Task: estimate the r2SCAN result for CsAg₇S₄ in P4/n.
Answer: electron effective mass 0.42 m_0

Task: estimate the r²SCAN+rVV10 result for Au₂(SeO₃)₂(SeO₄) in Cmc2₁.
Answer: electron effective mass 0.54 m_0

Task: estimate the r2SCAN result for Sr₃PuN₄ in Fmm2.
Answer: electron effective mass 2.90 m_0

Q: What does r²SCAN+rVV10 give for Mo₂Se₃S in P6̄m2?
A: The electron effective mass is 0.62 m_0.

Q: What does r2SCAN give for Cs₄KReO₆ in C2/m?
A: The electron effective mass is 1.00 m_0.

Task: estimate the r²SCAN+rVV10 result for Cs₂KIrCl₆ in Fm3̄m.
Answer: electron effective mass 0.99 m_0

Task: estimate the r²SCAN+rVV10 result for TlZnPuS3 in Cmcm.
Answer: electron effective mass 4.10 m_0

Q: What does r²SCAN+rVV10 give for Ba₄CaTe₅ in R3̄m?
A: The electron effective mass is 0.39 m_0.